Within RPBE//r²SCAN+rVV10, the reaction S(g) → S(surface) on S adsorbed on clean NiAl(110), coverage 8.7 nm⁻² (0.92 nm² cell) (remark: r2SCAN+rVV10 missed its lab check; a rebuilt layer, which a real surface needn't reach) is found to have a mean reaction energy (from zero up to this coverage) of -3.96 eV.

The S-H pair (S_O–H_i) in alpha-quartz SiO2 (P3_221) (charge -1, atom: Si with 1 H at 1.48 Å, 3 O at 1.64 to 1.66 Å and 1 S at 2.40 Å, 1.5 Å from the defect) was studied in HSE06 ΔSCF on r²SCAN geometries (remark: such values missed their lab check; the frozen core may make Si's shifts 10 to 20% too large), where its core-level Si 2p binding-energy shift (relative to the perfect crystal) equals -2.37 eV.

Within transition-state theory on optB88-vdW//r²SCAN+rVV10, bis(ethylcyclopentadienyl)ruthenium adsorbed on a full inhibitor layer of trimethoxy(phenyl)silane (bound by SiPh(OMe)3 → SiC8H11O2* + CH3O*; 1.1 per nm²) on bare TiN(100) surface (1.78 nm² cell) (remark: not checked against measurements; with estimated vibrations) is found to have a Arrhenius activation energy of molecular desorption (250 °C) of 1.07 eV, a log10 of the rate constant of molecular desorption in s⁻¹ (150 °C) of 5.5, a log10 of the rate constant of molecular desorption in s⁻¹ (250 °C) of 8.0 and a log10 of the rate constant of molecular desorption in s⁻¹ (350 °C) of 9.6.

Within B2GP-PLYP-D3(BJ)//ωB97X-D3(BJ), the gas-phase dissociative ionization e⁻ + Y(MeCp)2 → Y(MeCp) + MeCp⁺ + 2 e⁻ (remark: not checked against measurements; a ground state's spin is unsure) is found to have a thermochemical threshold energy at 0 K of 12.07 eV.

Within r²SCAN+rVV10, InCl3/H(1 ML, fcc)/Ru(0001) (coverage 0.99 per nm², intact) is found to have a deformation energy of the surface of 0.09 eV, a deformation energy of the adsorbate of 0.40 eV, an interaction energy of the deformed adsorbate and surface of -1.55 eV, a nonlocal dispersion term of the adsorption energy of -0.52 eV, a zero-point energy change on adsorption of 0.01 eV and a highest harmonic wavenumber of the adsorbate of 339 cm-1.

The reaction N-H* + SiMe3(NHSiMe3) → N-SiMe3* + SiMe3(NH2) (first ligand exchange) on β-Si3N4(0001) bearing 6.0 NH2 groups and 6.0 NH groups per nm² (1.50 nm² cell) was studied in transition-state theory on r²SCAN+rVV10 (remark: this method missed its lab check on barriers), where its log10 of the rate constant of crossing the barrier in s⁻¹ (from the adsorbed state, 100 °C) equals -16.4, its log10 of the rate constant of crossing the barrier in s⁻¹ (from the adsorbed state, 200 °C) equals -10.6, its log10 of the rate constant of crossing the barrier in s⁻¹ (from the adsorbed state, 300 °C) equals -6.8 and its log10 of the rate constant of crossing the barrier in s⁻¹ (from the adsorbed state, 400 °C) equals -4.1.

gaseous tfac (name: the neutral radical of the trifluoroacetylacetonato ligand) was studied in PBE0-D3(BJ)//ωB97X-D3(BJ) (remark: this method's mean absolute error is over its lab check's limit), where its adiabatic electron affinity equals 3.40 eV.

the gas-phase dissociative ionization e⁻ + YH(OMe)2 → YH(OMe) + OCH3⁺ (rearranged) + 2 e⁻ was studied in B2GP-PLYP-D3(BJ)//ωB97X-D3(BJ) (remark: not checked against measurements), where its thermochemical threshold energy at 0 K equals 12.14 eV.

Within DFT (PBEsol), polar orthorhombic (Pca21) ZrO2 with Mn on 6.25% of the cation sites and compensating vacancies on 3.12% of the O sites (stress-free, one quasi-random Zr30Mn2O62 cell) is found to have a mean static permittivity (at fixed strain) of 26.2, a static permittivity along the long axis a (at fixed strain) of 22.3, a static permittivity along b (at fixed strain) of 27.5 and a static permittivity along the polar axis c (at fixed strain) of 28.8.

Within harmonic transition-state theory on rev-vdW-DF2, *BH2Cl → *BHCl + *H over Ir(111) (remark: this method missed its lab check on barriers; only an estimate, as no saddle converged) is found to have a log10 of the forward rate constant in s⁻¹ (200 °C) of 10.1, a log10 of the forward rate constant in s⁻¹ (300 °C) of 10.6, a log10 of the forward rate constant in s⁻¹ (400 °C) of 10.9, a log10 of the backward rate constant in s⁻¹ (300 °C, per site at unit coverages) of 9.8 and a log10 of the reaction probability per collision from the gas (300 °C) of 0.0.

Within transition-state theory on r²SCAN+rVV10, the reaction Si2H6(g) → SiH3* + SiH3* (dissociative adsorption; SiH3 goes to the P atom and SiH3 to the Si atom) at the two atoms of one dimer (bare Si and bare P) on otherwise hydrogen-covered silicon (001)-(2×1) surface (2.36 nm² cell) (remark: this method missed its lab check on barriers) is found to have a log10 of the rate of crossing the barrier in s⁻¹ (from the gas at 1 Torr, per free site, 400 °C) of 1.3, a log10 of the rate of crossing the barrier in s⁻¹ (from the gas at 1 Torr, per free site, 600 °C) of 1.7, a log10 of the rate of crossing the barrier in s⁻¹ (from the gas at 1 Torr, per free site, 800 °C) of 1.9, a log10 of the rate of crossing the barrier in s⁻¹ (from the gas at 1 Torr, per free site, 1000 °C) of 2.1, a log10 of the rate constant of crossing the barrier in s⁻¹ (from the adsorbed state, 400 °C) of 9.0 and a log10 of the rate constant of crossing the barrier in s⁻¹ (from the adsorbed state, 600 °C) of 9.8.

Within r²SCAN+rVV10, the reaction O(surface) + 2 HF(g) → 2 F(surface) + H2O(g) on initially bare bixbyite In2O3(111), after replacing 5.1 O per nm² by 2 F each (1.78 nm² cell) (remark: not checked against measurements; a rebuilt layer, which a real surface needn't reach) is found to have a mean reaction energy (from zero up to this coverage) of -1.75 eV and a mean reaction energy (from 3.4 per nm² up to this coverage) of -1.49 eV.